Task: estimate the transition-state theory on rev-vdW-DF2//r2SCAN+rVV10 result for the reaction C6H12BO3* + H* → C6H13BO3 at a full inhibitor layer of pinacolborane (bound by HBpin + H* → BC6H12O2* + H2; 2.7 per nm²) on amorphous Al2O3 with 7.2 OH per nm² (1.11 nm² cell) (remark: r2SCAN+rVV10 missed its lab check on layers' densities and losses; one patch of a glass that a learned potential made; the slab has a lower form).
Answer: log10 of the net rate per site in s⁻¹, ignoring competing reactions (150 °C) 4.9, log10 of the net rate per site in s⁻¹, ignoring competing reactions (250 °C) 7.4, log10 of the net rate per site in s⁻¹, ignoring competing reactions (350 °C) 8.7 and log10 of the net rate per site in s⁻¹, ignoring competing reactions (450 °C) 9.3